First-principles data

amorphous Ga₂O₃ containing one interstitial O₂ molecule, averaged over sites neighbouring voids; HSE06 (relaxed in HSE06) (remark: a learned potential made the glass; not checked against measurements; only 4 of 8 sites gave a value; it may sooner change its charge at most sites; a lower hop is often missed; one hop doesn't show how mobile it is; the sites that gave a value needn't be typical); barrier height of the easiest single hop of O₂ to a new site, charge state 0: 2.79 eV
interstitial H in amorphous In-Ta oxide (In:Ta = 5:1), mean over sites; r2SCAN (remark: a learned potential made the glass; not checked against measurements); lowest single-hop barrier for proton transfer to another O, charge +1: 0.59 eV
interstitial hydrogen in amorphous indium hafnium zinc oxide (In:Hf:Zn = 3:1:2), site average; HSE06 (relaxed in HSE06) (remark: a learned potential made the glass; not checked against measurements); lowest single-hop barrier for proton transfer to another O, charge +1: 0.67 eV
fluorine substituting for oxygen in amorphous indium gallium zinc oxide (In:Ga:Zn = 3:2:1), site average; HSE06 (remark: a learned potential made the glass; not checked against measurements; a lower hop is often missed; one hop doesn't show how mobile it is); lowest single-hop migration barrier of F, charge +1: 1.49 eV
interstitial chlorine in amorphous gallium zinc oxide (Ga:Zn = 1:1), site average; DD-PBE0 (remark: a learned potential made the glass; not checked against measurements; a lower hop is often missed; one hop doesn't show how mobile it is); lowest single-hop migration barrier of Cl, charge -1: 1.34 eV
F-for-O substitution in amorphous Ga-Zn oxide with 1 Ga to every 2 Zn, mean over 4 sites with 1 Ga + 2 Zn around the defect's anion; HSE06 (remark: a learned potential made the glass; not checked against measurements; a lower hop is often missed; one hop doesn't show how mobile it is; the sites that gave a value needn't be typical); lowest single-hop migration barrier of F, charge +1: 1.95 eV
interstitial hydrogen in amorphous indium gallium zinc oxide (In:Ga:Zn = 2:3:1), averaged over 3 sites with the hydroxyl O coordinated by 2 In and 1 Zn; HSE06 (remark: a learned potential made the glass; not checked against measurements); lowest single-hop barrier for proton transfer to another O, charge +1: 0.67 eV
F-for-O substitution in amorphous In-Ga oxide with 3 In to every 1 Ga, mean over 4 sites with 3 In around the defect's anion; HSE06 (remark: a learned potential made the glass; not checked against measurements; a lower hop is often missed; one hop doesn't show how mobile it is); lowest single-hop migration barrier of F, charge +1: 2.13 eV